rev-vdW-DF2 on r2SCAN+rVV10 geometries gives one Ar atom in non-crystalline LaAlO3 (at one cell's bottleneck, in a ring of 1 Al, 4 La and 5 O atoms, centred 1.65 Å from the nearest atom of the undisturbed glass, closest contact Ar to O 2.60 Å) (remark: not checked against measurements; a learned potential made the glass; bonds of the glass change) a bottleneck energy of the easiest permeation path through the glass, relative to the permeant in vacuum of 2.79 eV and a bottleneck energy of the easiest diffusion path through the glass, relative to the most stable site of 1.87 eV.
detailed balance with unit sticking on optB88-vdW//rev-vdW-DF2 predicts that the N2/Rh(100) adsorption system (remark: the same calculation in rev-vdW-DF2 missed its lab check on binding energies) has a log10 of the desorption rate constant in s⁻¹ at 200 °C of 10.1, a log10 of the desorption rate constant in s⁻¹ at 300 °C of 11.2 and a log10 of the desorption rate constant in s⁻¹ at 400 °C of 12.0.
ωB97M(2) with measured sublimation enthalpies and rev-vdW-DF2's formation energy of the solid gives the reaction Co(acac)3(g) + 4 SiH3Cl(g) → CoSi2(s) + 3 CH3CCH(g) + 2 SiCl2(g) + 6 CO(g) + 21/2 H2(g) (acac: acetylacetonate) (remark: the same calculation in ωB97M-V missed its lab check) a ΔH(298 K) of reaction of 12.90 eV.
r2SCAN-D4//ωB97X-D3(BJ) predicts that gaseous V(iPr)Cl3 (name: trichloro(isopropyl)vanadium) (remark: not checked against measurements; this method's vertical and adiabatic electronic energies are in an impossible order, so at least one is poor) has a vertical IP of 8.12 eV and an adiabatic ionization potential with rearrangement of the cation of 8.53 eV.
DD-r2SCAN gives a F substitutional on O complexed with an O-site vacancy in zircon (ZrSiO4) (ground-state configuration along the migration path) (remark: a rival form or path lies close; not checked against measurements) a lowest of the three principal elastic dipole components, charge +1, Fermi level pinned to the VBM (positive = lattice dilation) of -8.6 eV, a median eigenvalue of P_ij for q = +1 and E_F = E_v (positive = lattice expansion) of -3.9 eV and a largest eigenvalue of the defect force-dipole tensor at charge +1, with the Fermi level at the valence band edge (positive when the defect expands the lattice) of 0.0 eV.
RPBE//r2SCAN+rVV10 gives the ligand transfer O* + Hacnac → O-H* + acnac* (acnac = 4-iminopent-2-en-2-olate), which hands acnac to a top Sn atom (originally bonded to 5 O) on adsorbate-free rutile-type SnO2(110) (1.29 nm² surface cell) (remark: not checked against measurements; sensitive to the slab's thickness) an activation energy E_a, referenced to the adsorbed state of 0.23 eV, a transition-state energy vs. reactants at infinite separation of -0.41 eV and an E_a,rev of 0.40 eV.
rev-vdW-DF2 predicts that SiH3SiH2 on the Si-terminated (110) surface of Mo3Si precovered with 8.9 Cl/nm² (surface cell area 1.35 nm²) (remark: this method missed its lab check on clean surfaces; the layer rearranges into a higher form than its reference, and a lower one may exist) has a formation energy ΔE_f with respect to gaseous SiH4 and H2 of 0.64 eV.
ωB97M-V/SMD//B3LYP-D4 gives Cl⁻-induced Mo–O bond scission in the MoO3 model cluster MoO2(OH)-OMoO2OH in water (pathway with the entering group first bound to the metal, at 1 M etchant with 3 more explicit waters) (remark: this method missed its lab check; includes the metal's uptake of water; the metal may hold too few waters; forms with a further bridge, which can be much lower, were left out) a Gibbs free energy of the reactant complex relative to the separated reactants at 25 °C of -18.1 kJ/mol, a Gibbs free energy of the first transition state (Mo-Cl bond formation) relative to the separated reactants at 25 °C of -1.2 kJ/mol, a G_rel of the intermediate after coordination of a new non-water ligand to the metal and before bond cleavage (25 °C, reference: separated reactants) of -18.2 kJ/mol and a Gibbs energy ΔG of the post-reactive complex relative to the reactants at infinite separation (25 °C) of 2.4 kJ/mol.